DFT results

When a Mn-for-Ga substitution (Mn(Ga)) in α-Ga2O3 (charge state +1, 3 unpaired electrons, free-carrier scattering neglected, defect concentration 1 × 10²⁰ cm⁻³) is calculated with HSE06 (partly with r²SCAN force constants) + T-matrix and Boltzmann transport (remark: the same calculation in r2SCAN missed its lab check on dopants that give free carriers; the defect's scattering is probably a little low; leaves out scattering by the defect's spin or reorientation), the mean phonon-defect scattering rate from the force-constant change alone (1.5 THz) is 0.35 ns⁻¹, the mean phonon-defect scattering rate from the force-constant change alone (2 THz) is 1.4 ns⁻¹, the mean phonon-defect scattering rate from the force-constant change alone (3 THz) is 12 ns⁻¹, the mean phonon-defect scattering rate from the force-constant change alone (4 THz) is 38 ns⁻¹, the mean phonon-defect scattering rate from the force-constant change alone (6 THz) is 27 ns⁻¹ and the mean phonon-defect scattering rate from the force-constant change alone (8 THz) is 52 ns⁻¹.
When Ga on C's site in 4H-SiC (P63mc) (4H polytype, hexagonal (h) C site, neutral, 1 unpaired electron, 1e20 defects/cm³) is calculated with PBEsol (partly with r²SCAN force constants) + T-matrix and Boltzmann transport (remark: the same calculation in r2SCAN missed its lab check; leaves out scattering by the defect's spin or reorientation; rough, as its electronic state depends on the k-points; sensitive to a small gap between the defect's levels), the mean phonon-defect scattering rate from the force-constant change alone (2 THz) is 1.7 ns⁻¹, the mean phonon-defect scattering rate from the force-constant change alone (3 THz) is 11 ns⁻¹, the mean phonon-defect scattering rate from the force-constant change alone (4 THz) is 50 ns⁻¹, the mean phonon-defect scattering rate from the force-constant change alone (6 THz) is 200 ns⁻¹, the mean phonon-defect scattering rate from the force-constant change alone (8 THz) is 210 ns⁻¹ and the mean phonon-defect scattering rate from the force-constant change alone (12 THz) is 120 ns⁻¹.
We ran r²SCAN + T-matrix and Boltzmann transport on a H-for-N substitution (H(N)) in β-Si3N4 (#176) (H_N on the 2c site (3-fold axis), q = -2, relaxed to H_i beside V_N, phonon–carrier scattering neglected, 1e20 cm^-3) (remark: this method missed its lab check on dopants that give free carriers; the defect's scattering is probably a little low; this method makes the pure crystal's conductivity far too high) and found that its mean phonon-defect scattering rate from the force-constant change alone (2 THz) is 1.4 ns⁻¹, its mean phonon-defect scattering rate from the force-constant change alone (3 THz) is 15 ns⁻¹, its mean phonon-defect scattering rate from the force-constant change alone (4 THz) is 130 ns⁻¹, its mean phonon-defect scattering rate from the force-constant change alone (6 THz) is 110 ns⁻¹, its mean phonon-defect scattering rate from the force-constant change alone (8 THz) is 140 ns⁻¹ and its mean phonon-defect scattering rate from the force-constant change alone (12 THz) is 140 ns⁻¹.
When Ti on Mg's site in MgO (Fm-3m) (charge +1, 1 unpaired electron, no free-carrier scattering, 1e20 defects/cm³) is calculated with r²SCAN + T-matrix and Boltzmann transport (remark: this method missed its lab check on dopants that give free carriers; the defect's scattering is probably a little low; leaves out scattering by the defect's spin or reorientation), the mean phonon-defect scattering rate from the force-constant change alone (2 THz) is 0.073 ns⁻¹, the mean phonon-defect scattering rate from the force-constant change alone (3 THz) is 0.32 ns⁻¹, the mean phonon-defect scattering rate from the force-constant change alone (4 THz) is 0.88 ns⁻¹, the mean phonon-defect scattering rate from the force-constant change alone (6 THz) is 3.9 ns⁻¹, the mean phonon-defect scattering rate from the force-constant change alone (8 THz) is 24 ns⁻¹ and the mean phonon-defect scattering rate from the force-constant change alone (12 THz) is 110 ns⁻¹.
We ran PBEsol (partly with r²SCAN force constants) + T-matrix and Boltzmann transport on S at a substitutional site (S(Si)) in Si (electrically neutral, 1x10^20 defects/cc) (remark: the same calculation in r2SCAN missed its lab check; rough, as its electronic state depends on the k-points; the force constants are rough; sensitive to a small gap between the defect's levels) and found that its mean phonon-defect scattering rate from the force-constant change alone (1 THz) is 0.95 ns⁻¹, its mean phonon-defect scattering rate from the force-constant change alone (1.5 THz) is 6.4 ns⁻¹, its mean phonon-defect scattering rate from the force-constant change alone (2 THz) is 34 ns⁻¹, its mean phonon-defect scattering rate from the force-constant change alone (3 THz) is 190 ns⁻¹, its mean phonon-defect scattering rate from the force-constant change alone (4 THz) is 97 ns⁻¹ and its mean phonon-defect scattering rate from the force-constant change alone (6 THz) is 110 ns⁻¹.